Calculated properties

With BEEF-vdW against the same mixture relaxed again, we obtain for HgCuTeI (Pmma) (compare: mixture) (remark: relaxed again to a c axis 7% longer than its try's) a formation energy from competing phases (BEEF-vdW) of -5 meV/atom. Calculations on BaPd6O8 (Fm-3m) with r2SCAN yield a ΔHf of -0.83 eV atom⁻¹. With r2SCAN+rVV10, we obtain for cesium gallium aluminum telluride (Cs3Ga2AlTe6) (C2/c) a mean atomic volume of 39.8 Å3/atom. With r2SCAN, we obtain for titanium tantalum carbide (Ti8Ta3C11) (I4/mmm) a G of 217 GPa and an E of 519 GPa. Calculations on AgPd14CsBS2 (P1) with PBEsol yield a G of 29 GPa and an E of 76 GPa. Calculations on calcium iridium nitride (Ca2IrN) (Cmcm) with LDA yield a mean atomic volume of 17.8 Å3/atom. Calculations on calcium iron silicide (CaFe2Si2) (I4/mmm) with r2SCAN yield a bulk modulus B0 of 93 GPa. With optB88-vdW, we obtain for Li14Pt5B10C10 (R-3m) a mass density of 5.97 g/cm³, an E_compound − E_competing phases of 37 meV/atom and a N(EF) of 0.12 per eV per atom. Calculations on Na2GeSe3 (P2_1/c) with r2SCAN+rVV10 yield a hole effective mass in the lightest direction of 0.38 mₑ, a mh* along the heaviest direction of 3.57 mₑ, a splitting between the spin-up and spin-down valence band maxima of 0.00 eV and an energy separation between the highest and second-highest valence bands at the VBM k-point of 0.31 eV. With r2SCAN, we obtain for Sc2ON(101) (I4_1/amd) a WF of 2.39 eV. With r2SCAN, we obtain for W2CoIr3 (P21/m) a highest magnetic moment on any atom of 1.22 Bohr magnetons and a lowest energy among non-FM spin configurations, referenced to FM of -8 meV per magnetic atom. With r2SCAN, we obtain for intermetallic BaIrGa3 (Imma) a mass density of 8.06 g/cm³, an E_compound − E_competing phases of -1 meV/atom, an E_coh per atom of 4.13 eV atom⁻¹ and a N(EF) of 0.27 per eV per atom. Calculations on Th6GdPb4LiCl36 (P3) with r2SCAN+rVV10 (remark: the magnetic order is undecided) yield a highest magnetic moment on any atom of 6.95 Bohr magnetons, a magnetisation μ0M of 0.06 T and a lowest energy among non-FM spin configurations, referenced to FM of 0.0 meV per magnetic atom. Calculations on TiSiO4 (Cmcm) with r2SCAN yield a mass density of 3.55 g/cm³, an E_compound − E_competing phases of 140 meV/atom and an E_coh per atom of 6.49 eV atom⁻¹. Calculations on Ho2Sn2O7 (Fd-3m) with r2SCAN+rVV10 yield a bulk modulus B0 of 196 GPa. Calculations on InBi (F-43m) with r2SCAN+rVV10 yield a net spin moment of 0.00 μB/atom. Calculations on interstitial He in CaTi2Ta4N10 (Amm2) with r2SCAN (remark: in a cell of 34 atoms) yield an Eb of one added He atom of -0.48 eV and an excess volume of the cell with one added He atom over the pristine cell of 1.0 Å^3. With r2SCAN, we obtain for NaGe28MoTe6Se24 (P1) (element: Mo) a mean Mo 3d5/2 core-level shift due to screening of 0.39 eV. With r2SCAN, we obtain for NaSiBO4 (Pca2_1) a G of 59 GPa and an E of 143 GPa. With r2SCAN+rVV10, we obtain for KNaAl2Si2Te2Se6 (P1) a G of 11 GPa and an E of 28 GPa. Calculations on copper mercury oxide (Cu2HgO4) (I4_1/a) with r2SCAN yield a ΔHf of -0.56 eV atom⁻¹. Calculations on palladium gold mercury antimonide (Pd5Au2Hg2Sb) (Cmmm) with r2SCAN yield a mean atomic volume of 17.1 Å3/atom. With HSE06+D3, we obtain for Li5SbTe (P4/mmm) a calculated minimum direct energy gap of 2.10 eV, a calculated fundamental gap including spin–orbit effects of 1.24 eV, a mass density of 3.78 g/cm³ and an E_compound − E_competing phases of 34 meV/atom. With the study of adsorption in HSE06+D4 (starting from r2SCAN's structures), we obtain for a (0001) slab of gallium aluminum oxide (GaAlO3) (R-3) (slab: large) an E_ads of OH (HSE06+D4) of 1.72 eV. Calculations on the (011) surface of HgOS (Ama2) with band alignment in G0W0 (on r2SCAN's bands) yield a G₀W₀ ionization energy (IE) of the lowest-energy facet of 7.87 eV and a G0W0 electron affinity of 4.50 eV. Calculations on Ca2Si3O8 (P-1) with HSE06 yield a calculated band gap Eg of 6.14 eV. With r2SCAN+rVV10, we obtain for Ag2WS4 (I-42m) a G of 15 GPa and an E of 38 GPa. Calculations on intermetallic NiAuZn (P4mm) with r2SCAN+rVV10 yield a G of 39 GPa and an E of 108 GPa. With r2SCAN, we obtain for SrNi4B (Imma) a ΔHf of -0.16 eV atom⁻¹. Calculations on Co15RuAl15B (Pc) with r2SCAN yield a net spin moment of 0.00 μB/atom. With r2SCAN, we obtain for Fe2ThSiC (Cmcm) a net spin moment of 0.00 μB/atom. Calculations on cesium cadmium arsenide (CsCdAs) (P6_3/mmc) with HSE06 yield a calculated minimum direct energy gap of 0.55 eV.